Simulation summary

formula & symmetry & system & functional & remark & result \\
\hline
intermetallic FeNi₄Al & C2/m & - & DFT (PBEsol) & - & density of states within about 0.2 eV of the Fermi level 0.842 states/eV per atom; spin polarisation near the Fermi level -31.91 %; shear modulus (Hill average) 86.17 GPa; Young's modulus (Hill average) 226.0 GPa; largest spin moment on one atom 2.573 μB; Poisson's ratio (Hill average) 0.311 \\
copper manganese selenide Cu₄MnSe₄ & I4̄2m & (001) slab, 5.6 Å film & DFT (r2SCAN) & - & density of states within about 0.2 eV of the Fermi level 0.557 states/eV per atom; spin polarisation near the Fermi level 75.79 %; largest spin moment on one atom 3.817 μB \\
intermetallic Ca₃RhCu & Pmmn & - & GAM & doubtful: it relaxed to a cell whose proportions differ from the given one's by over 8% & density of states within about 0.2 eV of the Fermi level 0.608 states/eV per atom \\
Ta2WMo3N4 & P4mm & (110) surface, 4.2 Å film & BEEF-vdW & - & density of states within about 0.2 eV of the Fermi level 0.883 states/eV per atom \\
intermetallic NiCuAl₂ & Fm3̄m & (110) slab, 4.1 Å film & hybrid DFT (HSE06) & doubtful & density of states within about 0.2 eV of the Fermi level 0.218 states/eV per atom \\
intermetallic Zr₅Ga₃ & - & (101) surface slab, about 7 Å thick, with Si for the outermost Ga & HSE12s & - & density of states within about 0.2 eV of the Fermi level 0.774 states/eV per atom \\
intermetallic Ag₂Al & C2/c & (001) slab, 9.2 Å film & DFT (r2SCAN) & - & density of states within about 0.2 eV of the Fermi level 0.343 states/eV per atom \\
Hf2ZnC & R-3m & (11-20) surface, 4.9 Å film & DFT (PBEsol) & - & density of states within about 0.2 eV of the Fermi level 0.945 states/eV per atom \\